Computed values

GGA-PBE run on SnSiO4 (space group P-421m), (100) surface, 6.8 Å film finished: surface formation energy = 0.76 J m-2
Buckingham (force field) run on anatase titanium dioxide(110) slab (space group I4₁/amd), 6.7 Å thick finished: surface formation energy = 2.22 J m-2; vs experimental value: TiO2 (anatase, I41/amd): mean surface energy 0.74 J/m² (anhydrous surface)
GGA-PBEsol run on Ga₄PAsSb₂(010) slab (space group Cm), 8.3 Å thick finished: surface formation energy = 0.59 J m-2
GGA-PBE run on CsI3 (space group Pnma), (001) surface, 15.7 Å film finished: surface formation energy = 0.06 J m-2
LDA run on Ge₅Si₃C₂(010) slab (space group Cm), 7.3 Å thick (remark: doubtful: it includes the strain energy of another functional's geometry) finished: surface formation energy = 1.09 J m-2
GGA-PBEsol run on PdNiSi2 (space group Pmn21), (010) surface, 10.7 Å film finished: surface formation energy = 1.92 J m-2
GGA-PBE run on Si₂CGe(11-20) slab (space group P3m1), 6.9 Å thick (remark: doubtful: it includes the strain energy of another functional's geometry) finished: surface formation energy = 0.29 J m-2
LDA run on TaC (space group F-43m), (110) surface, 6.8 Å film (remark: doubtful: it includes the strain energy of another functional's geometry) finished: surface formation energy = 2.48 J m-2; vs experimental value: TaC (phase not stated): mean surface energy 1.29 J/m² (1373 K)
GGA-PBE run on CoCu (space group P-6m2), (11-20) surface, 6.1 Å film (remark: doubtful: it includes the strain energy of another functional's geometry) finished: surface formation energy = 2.42 J m-2
GGA-PBEsol run on beta-stannous fluoride(001) slab, 12.3 Å thick finished: surface formation energy = 0.12 J m-2
r²SCAN run on alpha-sodium aluminate(11-20) slab, 4.3 Å thick finished: surface formation energy = 1.81 J m-2
PET-OMat-S (machine-learned potential) run on Nb₂CN(11-20) slab (space group P3m1), 9.8 Å thick finished: surface formation energy = 1.37 J m-2
PET-OMat-S (machine-learned potential) run on δ-Ni₂Al₃(0001) slab (space group P-3m1), 4.9 Å thick finished: surface formation energy = 1.58 J m-2
GGA-PBEsol run on PdZn (space group R-3m), (11-20) surface, 7.1 Å film (remark: doubtful: it includes the strain energy of another functional's geometry) finished: surface formation energy = 1.53 J m-2
GGA-PBEsol run on NaI (space group Fm-3m), (110) surface, 6.8 Å film finished: surface formation energy = 0.24 J m-2
PET-MAD-S 1.6 (machine-learned potential) run on InGaNSb(11-20) slab (space group R3m), 3.9 Å thick finished: surface formation energy = 0.29 J m-2